DFT results

- Si at the Cu(111)/Ta-terminated rock-salt TaN(111) coincidence interface, substitutional at the most loosely packed Cu site, 0.72 nm² per solute, 13:9 supercell matching, rotation 13.9°, in-plane strain in TaN of -2.3% and -2.3%: DFT-r2SCAN (remark: not checked against measurements; an idealized interface, with no sites tried inside the TaN; the partner has distorted) energy of the segregated solute minus that of the solute on a substitutional site in bulk Cu -0.40 eV
- Pd at the Σ13 (510)[001] symmetric tilt grain boundary in fcc Cu, substituting on the most compressed Cu site, one solute atom per 0.98 nm²: DFT-r2SCAN (remark: this method missed its lab check) energy of the segregated solute minus that of the solute on a substitutional site in bulk Cu 0.44 eV
- Bi at the Cu(111)‖3C-SiC(111) coincidence interface, SiC being Si-terminated, 1 solute per 0.72 nm², 13:9 surface unit cell match, twist angle 13.9°, SiC strain -1.4% and -1.4%: DFT-PBEsol (remark: not checked against measurements; an idealized interface, with no sites tried inside the SiC) min E_seg vs. substitutional solute in bulk Cu (E_seg < 0: segregation favored) -0.53 eV
- V at the Cu(111)/Ru(0001) coincidence interface, one impurity atom per 0.72 nm², near-coincidence match of 13:12 surface cells, in-plane rotation 16.1°, misfit accommodated by straining the ruthenium -2.7% and -2.7%: DFT-PBEsol (remark: not checked against measurements; an idealized interface, with no sites tried inside the Ru) min E_seg vs. substitutional solute in bulk Cu (E_seg < 0: segregation favored) -1.11 eV
- Y at the coincidence-site-lattice interface Cu(111)/bcc Ta(110), most compressed Cu site substituted, 0.78 nm² of interface per solute atom, supercell of 14:10 surface unit cells, rotated 10.2°, strain on Ta 3.1% and -2.7%: DFT-r2SCAN (remark: not checked against measurements; an idealized interface, with no sites tried inside the Ta) energy of the segregated solute minus that of the solute on a substitutional site in bulk Cu 0.18 eV
- Cl at the coincidence interface of Cu(111) with two sheets of 2H-MoS2, 1 solute per 1.04 nm², 19:12 surface unit cell match, twist angle 6.6°, MoS2 strain -0.2% and -0.2%: RPBE+D4 (remark: not checked against measurements; an idealized interface, with no sites tried inside the MoS2) min E_seg vs. substitutional solute in bulk Cu (E_seg < 0: segregation favored) -1.44 eV
- As segregant at the N-terminated Cu(111)/TiN(111) coincidence interface, solute occupying the most compressed Cu site, one per 0.66 nm², surface cells matched 4:3, rotated by 30°, TiN strained -2.4% and -2.4%: DFT-r2SCAN (remark: not checked against measurements; an idealized interface, with no sites tried inside the TiN) energy of the segregated solute minus that of the solute on a substitutional site in bulk Cu 0.23 eV
- Hf at the Cu(111)/α-Al2O3(0001) coincidence interface with Al-terminated α-Al2O3, most favourable interstitial site, a single solute atom per 0.72 nm², 13:4 in-plane cell ratio, misoriented by 13.9°, Al2O3 strained -4.2%/-4.2%: DFT-r2SCAN (remark: not checked against measurements; an idealized interface, with no sites tried inside the Al2O3; the cell's two interfaces act on each other across the thin layer) energy of the segregated solute minus that of the solute on a substitutional site in bulk Cu -1.18 eV
- P at the Cu(111)/N-terminated wurtzite AlN(000-1) coincidence interface, 1 solute per 0.72 nm², 13:9 surface unit cell match, twist angle 13.9°, AlN strain -2.2% and -2.2%: DFT-PBEsol (remark: not checked against measurements; an idealized interface, with no sites tried inside the AlN; the cell's two interfaces act on each other across the thin layer) min E_seg vs. substitutional solute in bulk Cu (E_seg < 0: segregation favored) -0.49 eV
- platinum at the commensurate interface between Cu(111) and the Ta-terminated (0001) surface of trigonal Ta2N, solute occupying the most compressed Cu site, one per 0.72 nm², surface cells matched 13:9, rotated by 13.9°, Ta2N strained -1.2% and -1.2%: DFT-r2SCAN (remark: not checked against measurements; an idealized interface, with no sites tried inside the Ta2N; the solute relaxes over 1 Å off that site) energy of the segregated solute minus that of the solute on a substitutional site in bulk Cu 0.18 eV